crystal, space group, system, functional, result
SiO2, "P6_322, no. 182", +2.4% [0001] uniaxial strain, Vashishta (force field), energy difference ΔE with respect to the unstrained lattice 2.047 meV atom⁻¹; uniaxial tensile stress (negative in compression) 1.807 GPa
In5Al2P4As3, R3m, +2.4% biaxial strain in the (0001) plane, r2SCAN, energy difference ΔE with respect to the unstrained lattice 12.67 meV atom⁻¹; mean in-plane stress σ∥ (positive = tensile) 3.228 GPa
YSc3In2N6, "P3m1, no. 156", (10-10) in-plane biaxial strain of +4.5%, r2SCAN-L, energy difference ΔE with respect to the unstrained lattice 54.88 meV atom⁻¹; mean in-plane stress σ∥ (positive = tensile) 14.84 GPa
Al3NAs2, I-4m2, +4.5% biaxial strain in the (001) plane, PET-MAD-S 1.6+D3(BJ) (machine-learned potential), energy difference ΔE with respect to the unstrained lattice 29.57 meV atom⁻¹; mean in-plane stress σ∥ (positive = tensile) 5.721 GPa
CaHOF, "R3m, no. 160", (0001) in-plane biaxial strain of +1.6%, vdW-DF3-opt2, energy difference ΔE with respect to the unstrained lattice 2.538 meV atom⁻¹; mean in-plane stress σ∥ (positive = tensile) 1.949 GPa
Sn3Si4C3, R3m, +3% biaxial strain in the (0001) plane, PET-OMat-S (machine-learned potential), energy difference ΔE with respect to the unstrained lattice 13.96 meV atom⁻¹; mean in-plane stress σ∥ (positive = tensile) 4.020 GPa
half-Heusler HfPtGe, -, (111) in-plane biaxial strain of +2.4%, PBEsol, energy difference ΔE with respect to the unstrained lattice 18.14 meV atom⁻¹; mean in-plane stress σ∥ (positive = tensile) 6.536 GPa
AgInTe2O8, "C2/m, no. 12", (001) in-plane biaxial strain of -1.5%, PBEsol, energy difference ΔE with respect to the unstrained lattice 1.553 meV atom⁻¹; mean in-plane stress σ∥ (positive = tensile) -1.022 GPa